amorphous In-Ga-Zn-O (In:Ga:Zn = 1:3:6), O atom (bonded to 1 Ga and 3 Zn; 3.29 Å from the defect) at interstitial H (charge +1; as a hydroxyl; nearest metals Ga at 2.2 Å, Zn at 2.3 Å, Zn at 2.3 Å, Zn at 2.7 Å and Zn at 2.8 Å)
functional: DFT (r2SCAN)
remark: not checked against measurements; a learned potential made the glass; includes a lasting rearrangement of the glass; without the cell's charged background, about 0.2 eV higher per unit of positive charge; with the core hole its sign may differ
O 1s BE shift (initial state only) vs. mean O BE of the defect-free film: 0.46 eV
initial-state O 1s core-level shift (CLS) from the same atom's binding energy in the pristine structure: 0.01 eV

a-InZnO (In:Zn = 1:2), O atom (neighbours Zn at 1.94 Å (which has 4 O), In at 2.10 Å (5 O), Zn at 2.15 Å (4 O), Zn at 2.18 Å (5 O), Zn at 2.26 Å (5 O)), sample 5, generated by quenching, no defect introduced
functional: DFT (r2SCAN)
remark: not checked against measurements; a learned potential made the glass
O 1s BE shift (initial state only) vs. mean O BE of the defect-free film: 0.11 eV

InGaZnO4 in a low-density amorphous state at 4.75 g/cm³, O atom (bonded to 1 In and 2 Ga; 3.84 Å from the defect) at two interstitial H from a split H2 (charge 0; as one H on metal and a hydroxyl; the metals nearest to either H are Zn at 1.9 Å, In at 1.9 Å, Ga at 2.4 Å, In at 2.5 Å and Zn at 3.2 Å)
functional: DFT (r2SCAN)
remark: not checked against measurements; a learned potential made the glass; with the core hole its sign may differ
O 1s BE shift (initial state only) vs. mean O BE of the defect-free film: 0.51 eV
initial-state O 1s core-level shift (CLS) from the same atom's binding energy in the pristine structure: 0.18 eV

a-InGaO (In:Ga = 1:5), O atom (bonded to 4 Ga; 2.47 Å from the defect) at interstitial H (charge -1; as H on metal; nearest metals Ga at 1.7 Å, Ga at 1.8 Å, Ga at 2.7 Å, Ga at 3.2 Å and Ga at 3.2 Å)
functional: DFT (r2SCAN)
remark: not checked against measurements; a learned potential made the glass; usually not the lowest form at this charge; without the cell's charged background, about 0.2 eV higher per unit of positive charge; with the core hole its sign may differ
O 1s BE shift (initial state only) vs. mean O BE of the defect-free film: -0.28 eV
initial-state O 1s core-level shift (CLS) from the same atom's binding energy in the pristine structure: -0.30 eV

a-GaZnO (Ga:Zn = 1:5), O atom (bonded to 4 Zn; 3.04 Å from the defect) at an O vacancy (charge +2; the missing O was bonded to 4 Zn; nearest metals Zn at 1.6 Å, Zn at 1.9 Å, Zn at 2.2 Å, Zn at 2.5 Å and Zn at 3.1 Å)
functional: DFT (r2SCAN)
remark: not checked against measurements; a learned potential made the glass; includes a lasting rearrangement of the glass; without the cell's charged background, about 0.2 eV higher per unit of positive charge; with the core hole its sign may differ
O 1s BE shift (initial state only) vs. mean O BE of the defect-free film: 0.22 eV
initial-state O 1s core-level shift (CLS) from the same atom's binding energy in the pristine structure: 0.19 eV

a-GaZnO (Ga:Zn = 1:1), O atom (bonded to 1 Ga and 2 Zn; 2.82 Å from the defect) at an O vacancy holding two H (charge 0; as two H on metals; the missing O was bonded to 2 Ga and 1 Zn; nearest metals Ga at 1.7 Å, Ga at 2.9 Å, Ga at 3.1 Å, Zn at 3.6 Å and Ga at 3.7 Å)
functional: DFT (r2SCAN)
remark: not checked against measurements; a learned potential made the glass; includes a lasting rearrangement of the glass; with the core hole its sign may differ
O 1s BE shift (initial state only) vs. mean O BE of the defect-free film: -0.30 eV
initial-state O 1s core-level shift (CLS) from the same atom's binding energy in the pristine structure: 0.00 eV

a-InZnO (In:Zn = 5:1), O atom (bonded to 4 In; 3.94 Å from the defect) at an O vacancy (charge 0; the missing O was bonded to 3 In; nearest metals In at 1.8 Å, In at 1.9 Å, In at 2.2 Å, Zn at 3.4 Å and Zn at 3.5 Å)
functional: DFT (r2SCAN)
remark: not checked against measurements; a learned potential made the glass; it may ionize in a larger cell; includes a lasting rearrangement of the glass; with the core hole its sign may differ
O 1s BE shift (initial state only) vs. mean O BE of the defect-free film: 0.13 eV
initial-state O 1s core-level shift (CLS) from the same atom's binding energy in the pristine structure: 0.05 eV

amorphous In-Ga-Zn oxide (In:Ga:Zn = 1:4:1), O atom (bonded to 3 In and 1 Ga; 3.62 Å from the defect) at an O vacancy (charge 0; the missing O was bonded to 1 In, 2 Ga and 1 Zn; nearest metals Ga at 1.5 Å, Zn at 1.8 Å, In at 2.3 Å, Ga at 2.8 Å and Zn at 3.1 Å)
functional: DFT (r2SCAN)
remark: not checked against measurements; a learned potential made the glass; with the core hole its sign may differ
O 1s BE shift (initial state only) vs. mean O BE of the defect-free film: 0.18 eV
initial-state O 1s core-level shift (CLS) from the same atom's binding energy in the pristine structure: 0.20 eV

amorphous In-Ga-Zn-O (In:Ga:Zn = 2:1:3), O atom (bonded to 4 Zn; 3.04 Å from the defect) at interstitial H (charge -1; as a hydroxyl; nearest metals Zn at 2.3 Å, Zn at 2.3 Å, Zn at 2.5 Å, Zn at 2.6 Å and Zn at 2.8 Å)
functional: DFT (r2SCAN)
remark: not checked against measurements; a learned potential made the glass; metals trap two of the electrons, and in HSE06 such forms are almost never as stable as charge +1; includes a lasting rearrangement of the glass; without the cell's charged background, about 0.2 eV higher per unit of positive charge; with the core hole its sign may differ
O 1s BE shift (initial state only) vs. mean O BE of the defect-free film: -0.10 eV
initial-state O 1s core-level shift (CLS) from the same atom's binding energy in the pristine structure: -0.15 eV

amorphous Ga-Zn oxide (Ga:Zn = 5:1), O atom (of a hydroxyl; neighbours Ga at 1.86 Å (which has 4 O), Ga at 1.89 Å (4 O); H at 1.001 Å; 1.0 Å from the defect) at an O vacancy holding two H (charge +2; as one H on metal and a hydroxyl; the missing O was bonded to 3 Ga; nearest metals Ga at 1.6 Å, Ga at 2.6 Å, Ga at 3.0 Å, Ga at 3.3 Å and Ga at 3.3 Å)
functional: DFT (r2SCAN)
remark: not checked against measurements; a learned potential made the glass; without the cell's charged background, about 0.2 eV higher per unit of positive charge; with the core hole its sign may differ
O 1s BE shift (initial state only) vs. mean O BE of the defect-free film: 1.07 eV
initial-state O 1s core-level shift (CLS) from the same atom's binding energy in the pristine structure: 1.34 eV

a-InZnO (In:Zn = 1:5), O atom (bonded to 1 In and 3 Zn; 3.50 Å from the defect) at interstitial H (charge +1; as a hydroxyl; nearest metals Zn at 2.2 Å, Zn at 2.4 Å, Zn at 2.6 Å, Zn at 2.7 Å and In at 2.8 Å)
functional: DFT (r2SCAN)
remark: not checked against measurements; a learned potential made the glass; without the cell's charged background, about 0.2 eV higher per unit of positive charge; with the core hole its sign may differ
O 1s BE shift (initial state only) vs. mean O BE of the defect-free film: 0.02 eV
initial-state O 1s core-level shift (CLS) from the same atom's binding energy in the pristine structure: 0.18 eV

amorphous-phase In2O3, O atom (neighbours In at 2.13 Å (which has 6 O), In at 2.19 Å (6 O), In at 2.25 Å (6 O), In at 2.28 Å (6 O)), sample 7, generated by quenching, no defect introduced
functional: DFT (r2SCAN)
remark: not checked against measurements; a learned potential made the glass
O 1s BE shift (initial state only) vs. mean O BE of the defect-free film: -0.27 eV

amorphous In-Ga-Zn-O (In:Ga:Zn = 10:1:1), O atom (bonded to 2 In and 1 Ga; 3.06 Å from the defect) at an O vacancy holding two H (charge 0; as two H on metals; the missing O was bonded to 3 In and 1 Ga; nearest metals Ga at 1.8 Å, In at 2.3 Å, In at 2.4 Å, In at 2.5 Å and In at 3.6 Å)
functional: DFT (r2SCAN)
remark: not checked against measurements; a learned potential made the glass; includes a lasting rearrangement of the glass; with the core hole its sign may differ
O 1s BE shift (initial state only) vs. mean O BE of the defect-free film: -0.21 eV
initial-state O 1s core-level shift (CLS) from the same atom's binding energy in the pristine structure: -0.03 eV

a-InGaO (In:Ga = 2:1), O atom (bonded to 2 In and 2 Ga; 3.78 Å from the defect) at an O vacancy holding two H (charge 0; as two H on metals; the missing O was bonded to 4 In; nearest metals In at 2.2 Å, In at 2.2 Å, In at 2.3 Å, In at 2.4 Å and Ga at 3.7 Å)
functional: DFT (r2SCAN)
remark: not checked against measurements; a learned potential made the glass; with the core hole its sign may differ
O 1s BE shift (initial state only) vs. mean O BE of the defect-free film: 0.15 eV
initial-state O 1s core-level shift (CLS) from the same atom's binding energy in the pristine structure: -0.01 eV

amorphous In-Ga-Zn oxide (In:Ga:Zn = 2:1:2), O atom (bonded to 3 In and 1 Ga; 2.70 Å from the defect) at interstitial H (charge -1; as H on metal; nearest metals In at 1.8 Å, In at 2.2 Å, Ga at 2.7 Å, Zn at 2.8 Å and Ga at 2.9 Å)
functional: DFT (r2SCAN)
remark: not checked against measurements; a learned potential made the glass; usually not the lowest form at this charge; without the cell's charged background, about 0.2 eV higher per unit of positive charge; with the core hole its sign may differ
O 1s BE shift (initial state only) vs. mean O BE of the defect-free film: 0.71 eV
initial-state O 1s core-level shift (CLS) from the same atom's binding energy in the pristine structure: -0.16 eV

a-InGaO (In:Ga = 1:1), O atom (bonded to 1 In and 2 Ga; 2.49 Å from the defect) at an O vacancy holding one H (charge -1; as H on metal; the missing O was bonded to 1 In and 3 Ga; nearest metals In at 1.5 Å, Ga at 1.7 Å, Ga at 2.1 Å, Ga at 2.7 Å and Ga at 3.0 Å)
functional: DFT (r2SCAN)
remark: not checked against measurements; a learned potential made the glass; metals trap two of the electrons, and in HSE06 such forms are almost never as stable as charge +1; includes a lasting rearrangement of the glass; without the cell's charged background, about 0.2 eV higher per unit of positive charge; with the core hole its sign may differ
O 1s BE shift (initial state only) vs. mean O BE of the defect-free film: -0.18 eV
initial-state O 1s core-level shift (CLS) from the same atom's binding energy in the pristine structure: -0.03 eV

amorphous In-Ga-Zn-O (In:Ga:Zn = 4:1:1), O atom (neighbours Zn at 1.96 Å (which has 4 O), In at 2.13 Å (5 O), In at 2.16 Å (4 O), In at 2.24 Å (5 O); 2.76 Å from the defect) at an O vacancy holding one H (charge +1; as H on metal; the missing O was bonded to 3 In; nearest metals In at 2.1 Å, In at 2.2 Å, In at 2.2 Å, In at 3.0 Å and In at 3.5 Å)
functional: DFT (r2SCAN)
remark: not checked against measurements; a learned potential made the glass; without the cell's charged background, about 0.2 eV higher per unit of positive charge; with the core hole its sign may differ
O 1s BE shift (initial state only) vs. mean O BE of the defect-free film: 1.06 eV
initial-state O 1s core-level shift (CLS) from the same atom's binding energy in the pristine structure: 0.44 eV

a-GaZnO (Ga:Zn = 1:2), O atom (bonded to 1 Ga and 2 Zn; 3.32 Å from the defect) at an O vacancy with one H 3.9 Å away (charge -1; as H on metal; the missing O was bonded to 4 Zn; the metals nearest to the vacant site are Zn at 1.6 Å, Zn at 1.8 Å, Zn at 1.9 Å, Zn at 2.1 Å and Zn at 2.9 Å)
functional: DFT (r2SCAN)
remark: not checked against measurements; a learned potential made the glass; it may ionize in a larger cell; metals trap two of the electrons, and in HSE06 such forms are almost never as stable as charge +1; without the cell's charged background, about 0.2 eV higher per unit of positive charge; with the core hole its sign may differ
O 1s BE shift (initial state only) vs. mean O BE of the defect-free film: -0.43 eV
initial-state O 1s core-level shift (CLS) from the same atom's binding energy in the pristine structure: -0.05 eV

a-InZnO (In:Zn = 2:1), O atom (bonded to 3 In and 1 Zn; 3.51 Å from the defect) at an O vacancy with one H 2.7 Å away (charge -1; as H on metal; the missing O was bonded to 3 In and 1 Zn; the metals nearest to the vacant site are In at 1.5 Å, In at 2.1 Å, Zn at 2.2 Å, In at 2.4 Å and In at 3.7 Å)
functional: DFT (r2SCAN)
remark: not checked against measurements; a learned potential made the glass; it may ionize in a larger cell; metals trap two of the electrons, and in HSE06 such forms are almost never as stable as charge +1; without the cell's charged background, about 0.2 eV higher per unit of positive charge; with the core hole its sign may differ
O 1s BE shift (initial state only) vs. mean O BE of the defect-free film: 0.04 eV
initial-state O 1s core-level shift (CLS) from the same atom's binding energy in the pristine structure: -0.12 eV

a-InGaO (In:Ga = 1:2), O atom (of a hydroxyl; neighbours Ga at 1.96 Å (which has 5 O), In at 2.23 Å (6 O); H at 0.971 Å; 0.97 Å from the defect) at interstitial H (charge +1; as a hydroxyl; nearest metals Ga at 2.5 Å, Ga at 2.7 Å, Ga at 2.7 Å, In at 2.7 Å and Ga at 3.3 Å)
functional: DFT (r2SCAN)
remark: not checked against measurements; a learned potential made the glass; without the cell's charged background, about 0.2 eV higher per unit of positive charge; with the core hole its sign may differ
O 1s BE shift (initial state only) vs. mean O BE of the defect-free film: 0.53 eV
initial-state O 1s core-level shift (CLS) from the same atom's binding energy in the pristine structure: 0.92 eV

amorphous Ga2O3, O atom (neighbours Ga at 1.83 Å (which has 4 O), Ga at 1.89 Å (4 O), Ga at 1.94 Å (5 O)), defect-free, quenched sample 6
functional: DFT (r2SCAN)
remark: not checked against measurements; a learned potential made the glass
O 1s BE shift (initial state only) vs. mean O BE of the defect-free film: 0.42 eV

amorphous In-Ga-Zn oxide (In:Ga:Zn = 1:1:2), O atom (bonded to 1 In and 3 Zn; 3.57 Å from the defect) at an O vacancy with one H 2.4 Å away (charge -1; as H on metal; the missing O was bonded to 1 In, 1 Ga and 2 Zn; the metals nearest to the vacant site are Zn at 1.5 Å, Zn at 1.6 Å, In at 2.0 Å, Ga at 3.0 Å and Ga at 3.6 Å)
functional: DFT (r2SCAN)
remark: not checked against measurements; a learned potential made the glass; it may ionize in a larger cell; metals trap two of the electrons, and in HSE06 such forms are almost never as stable as charge +1; includes a lasting rearrangement of the glass; without the cell's charged background, about 0.2 eV higher per unit of positive charge; with the core hole its sign may differ
O 1s BE shift (initial state only) vs. mean O BE of the defect-free film: 0.07 eV
initial-state O 1s core-level shift (CLS) from the same atom's binding energy in the pristine structure: -0.05 eV

a-GaZnO (Ga:Zn = 2:1), O atom (bonded to 3 Ga; 3.94 Å from the defect) at interstitial H (charge -1; as a hydroxyl; nearest metals Ga at 2.4 Å, Ga at 2.5 Å, Ga at 2.6 Å, Ga at 2.8 Å and Zn at 3.0 Å)
functional: DFT (r2SCAN)
remark: not checked against measurements; a learned potential made the glass; metals trap two of the electrons; includes a lasting rearrangement of the glass; without the cell's charged background, about 0.2 eV higher per unit of positive charge; with the core hole its sign may differ
O 1s BE shift (initial state only) vs. mean O BE of the defect-free film: 0.46 eV
initial-state O 1s core-level shift (CLS) from the same atom's binding energy in the pristine structure: -0.08 eV

amorphous In-Ga-Zn-O (In:Ga:Zn = 3:1:1), O atom (bonded to 2 In and 1 Zn; 3.47 Å from the defect) at an O vacancy with one H 3.6 Å away (charge -1; as H on metal; the missing O was bonded to 2 In and 1 Zn; the metals nearest to the vacant site are In at 1.6 Å, In at 2.1 Å, In at 2.2 Å, Zn at 2.6 Å and Zn at 3.1 Å)
functional: DFT (r2SCAN)
remark: not checked against measurements; a learned potential made the glass; it may ionize in a larger cell; metals trap two of the electrons, and in HSE06 such forms are almost never as stable as charge +1; without the cell's charged background, about 0.2 eV higher per unit of positive charge; with the core hole its sign may differ
O 1s BE shift (initial state only) vs. mean O BE of the defect-free film: -0.27 eV
initial-state O 1s core-level shift (CLS) from the same atom's binding energy in the pristine structure: 0.17 eV

amorphous In-Ga-Zn-O (In:Ga:Zn = 1:2:1), O atom (bonded to 1 Ga and 2 Zn; 2.96 Å from the defect) at interstitial H (charge +1; as a hydroxyl; nearest metals Ga at 2.4 Å, Ga at 2.5 Å, In at 2.6 Å, Ga at 2.7 Å and In at 3.0 Å)
functional: DFT (r2SCAN)
remark: not checked against measurements; a learned potential made the glass; without the cell's charged background, about 0.2 eV higher per unit of positive charge; with the core hole its sign may differ
O 1s BE shift (initial state only) vs. mean O BE of the defect-free film: -0.24 eV
initial-state O 1s core-level shift (CLS) from the same atom's binding energy in the pristine structure: 0.00 eV

amorphous In-Ga-Zn-O (In:Ga:Zn = 5:1:6), O atom (bonded to 1 In and 3 Zn; 3.69 Å from the defect) at an O vacancy with one H 2.5 Å away (charge -1; as H on metal; the missing O was bonded to 2 In and 2 Zn; the metals nearest to the vacant site are In at 1.6 Å, In at 1.9 Å, In at 2.5 Å, Zn at 2.5 Å and Zn at 2.8 Å)
functional: DFT (r2SCAN)
remark: not checked against measurements; a learned potential made the glass; it may ionize in a larger cell; metals trap two of the electrons, and in HSE06 such forms are almost never as stable as charge +1; includes a lasting rearrangement of the glass; without the cell's charged background, about 0.2 eV higher per unit of positive charge; with the core hole its sign may differ
O 1s BE shift (initial state only) vs. mean O BE of the defect-free film: -0.08 eV
initial-state O 1s core-level shift (CLS) from the same atom's binding energy in the pristine structure: -0.08 eV

amorphous In-Ga-Zn-O (In:Ga:Zn = 3:1:2), O atom (bonded to 3 In and 1 Ga; 2.91 Å from the defect) at interstitial H (charge -1; as H on metal; nearest metals Ga at 1.7 Å, In at 1.9 Å, In at 2.3 Å, Zn at 3.2 Å and Ga at 3.5 Å)
functional: DFT (r2SCAN)
remark: not checked against measurements; a learned potential made the glass; usually not the lowest form at this charge; without the cell's charged background, about 0.2 eV higher per unit of positive charge; with the core hole its sign may differ
O 1s BE shift (initial state only) vs. mean O BE of the defect-free film: 0.40 eV
initial-state O 1s core-level shift (CLS) from the same atom's binding energy in the pristine structure: 0.00 eV